When gaseous InF(NMe2)2 is calculated with HSE06-D3(BJ)//r2SCAN+rVV10 (remark: only r2SCAN+rVV10 has a lab check's verdict), the dimerisation energy per dimer formed, with bound dimers negative is -2.26 eV. We ran RPBE at r2SCAN's lattice on a nearest-neighbor C(Si)–Al(Si) pair in α-quartz silicon dioxide (charge -1, C1 symmetry) and found that its smallest bond length r(C–O) at the defect centre is 1.332 Å. We ran r2SCAN with semicore states on an O atom (bonded to 2 In, 1 Ga and 1 Zn at 1.99 to 2.34 Å) in amorphous InGaZnO4 (cooled at 3 K/ps) (defect-free, quenched sample 4) (remark: such values missed their lab check; a learned potential made the glass) and found that its electric quadrupole coupling constant C_Q of the O-17 nucleus is 4.99 MHz. When the gas-phase dissociative ionization e⁻ + ZrF4(py) → ZrF4 + pyridine⁺ + 2 e⁻ (py: pyridine) is calculated with ωB97M-V//ωB97X-D3(BJ) (remark: not checked against measurements), the 0 K thermochemical limit for the reaction is 10.18 eV.